Q: What does r²SCAN give for B2 NiGa?
A: The theoretical density is 8.95 g/cm3, the E<sub>compound</sub> − E<sub>competing</sub> phases is 40 meV atom⁻¹, the E<sub>coh</sub> is 4.11 eV atom⁻¹ and the electronic density of states at the Fermi level N(E<sub>F</sub>) is 0.40 per eV per atom.

Q: What does r²SCAN give for cubic LiBe<sub>5</sub> (F-43m)?
A: The net magnetization is 0.00 μB per atom.

Task: estimate the r2SCAN+rVV10 result for NaVO2F2 (I41md).
Answer: calculated energy gap 2.12 eV

Q: What does r²SCAN give for rhombohedral KNa<sub>2</sub>Ag<sub>3</sub>As<sub>2</sub> (R-3m)?
A: The net magnetization is 0.00 μB per atom.